DFT results

crystal & space group & case & method & workfunction [eV] \\
\hline
orthorhombic Ba3Ga2Pd2 & Immm & (100)-oriented surface, film thickness 4.3 Å & r2SCAN+SOC & 2.69 \\